First-principles data

Q: What does PBEsol give for MnFe$_2$Ni$_3$ (No. 12) (-2% uniaxial deformation along [100])?
A: The longest distance from Ni to its first shell of neighbours is 2.494 Å and the mean transverse strain is 0.724 %.

Task: estimate the MACE-MPA-0 (machine-learned potential) result for VMoAs$_2$ (No. 187) (remark: without LO-TO splitting).
Answer: highest zone-center phonon frequency 236 cm⁻¹

Q: What does PET-OMat-S (machine-learned potential) give for CdCr$_2$S$_4$ thiospinel (+0.75% (001) biaxial strain)?
A: The energy relative to the unstrained cell is 0.483 meV/atom and the mean in-plane stress, positive in tension is 0.557 GPa.

Q: What does PET-OMat-S (machine-learned potential) give for HfNbV$_2$O$_8$ (No. 12) (-1.2% (100) biaxial strain)?
A: The volume is 11.5 Å³ per atom.